r²SCAN+U gives BaMnVF7 (C2/c, monoclinic) a mean atomic volume of 13.3 Å3/atom.
r²SCAN+rVV10 gives CsRb3Np2S6 (C2/m, monoclinic) an EFG V_zz (Cs) of -18.1 ×10²¹ V/m², a η_Q(Cs) of 0.65, a Cs quadrupolar coupling constant C_Q (absolute value) of 1.50 MHz and a position of the highest-frequency peak in the cesium NQR spectrum of 0.307 MHz.
r²SCAN+rVV10 predicts that InSnF3 (Cm, monoclinic) has a hull distance of 97 meV per atom, an atomization energy per atom of 3.93 eV atom⁻¹, a crystal density of 5.01 g/cc and a ΔH_f (incl. SOC) of -2.167 eV atom⁻¹.
r2SCAN meta-GGA gives K2Cu3CdF12 (R-3m, rhombohedral) a saturation magnetisation μ_0M_s of 0.065 T and a spin polarization of the density of states at the Fermi level of 51 %.
r2SCAN meta-GGA predicts that Pd9Cu2Bi (P4/mmm, tetragonal) has an elastic modulus c11 of 200 GPa, an elastic modulus c12 of 137 GPa, an elastic modulus c13 of 155 GPa, an elastic modulus c33 of 181 GPa, an elastic modulus c44 of 67.6 GPa and an elastic modulus c66 of 44.9 GPa.
r2SCAN meta-GGA gives Li2Ag2HgF6 (C2/m, monoclinic) a mean atomic volume of 13.2 Å3/atom.
r2SCAN meta-GGA predicts that BiMo6Se8 (R-3, rhombohedral) has an imaginary part of the interband dielectric function at 3 eV of 17 and an imaginary part of the interband dielectric function at 5 eV of 11.
r²SCAN+U predicts that KCeO2 (R-3m, rhombohedral) has a conduction-band effective mass of 0.87 mₑ.
r²SCAN+rVV10 predicts that CsRb2InSb2 (Ibam, orthorhombic) has a hull distance of 24 meV per atom, an atomization energy per atom of 2.34 eV atom⁻¹, a crystal density of 4.13 g/cc and a ΔH_f (incl. SOC) of -0.565 eV atom⁻¹.
r2SCAN meta-GGA predicts that Sc3Co8Al (R3m, rhombohedral) has a net spin moment of 0.88 μB per atom.
r²SCAN+U gives MgGaTiO4 (P4_122, tetragonal) a m_h* (ab plane) of 12 mₑ and an effective mass of holes in the c direction of 2.4 mₑ.
r²SCAN+rVV10 gives SrAl (R-3m, rhombohedral) a free-carrier plasma energy without interband screening of 2.29 eV, a smallest principal value of unscreened ħω_p of 1.58 eV, a lowest plasmon energy of 9.91 eV, a −ε′/ε″ (633 nm) of 0.25, a fraction of incident sunlight absorbed by an opaque specimen of 47 % and a visible light transmission (VLT) through a 10 nm film of 39 %.